Calculated properties

Compound  Space group  Functional  Remark  Result
Y2Zr2N3(10-17) slab  R-3m, no. 166  the study of a molecule's splitting in DFT (r2SCAN, on a path from the gas that only a learned potential relaxed)  on (10−17)  E_a(H2(g) dissociative adsorption, r2SCAN) 0 eV
CaY  R-3m  r2SCAN+rVV10  the magnetic order is undecided  highest magnetic moment on any atom 0.35 μ_B; magnetisation μ_0M 0.10 T; absolute value of the spin polarization at E_F 8 %; E(lowest non-FM order) − E(FM) 0.0 meV per magnetic atom